Simulation summary

- orthorhombic Ca₂Ge(001) on a tetragonal HfO₂(001) substrate: r2SCAN+rVV10 work of separation 1.30 J/m², shortest distance across 2.33 Å
- tetragonal InGaSb₂(100) [zincblende (110)] on a hexagonal WSe₂(0001) substrate: r2SCAN+rVV10 work of separation 0.236 J/m², shortest distance across 3.43 Å, interface dipole -0.0149 eV
- orthorhombic V₃B₄(001) on a cubic NbN(100) substrate, fit 2: r2SCAN+rVV10 work of separation 6.24 J/m², shortest distance across 2.01 Å, contact potential 0.547 eV
- rhombohedral InSe(0001) on a tetragonal BaWO₄(101) substrate: r2SCAN+rVV10 work of separation 0.228 J/m², shortest distance across 3.12 Å, interface dipole 0.282 eV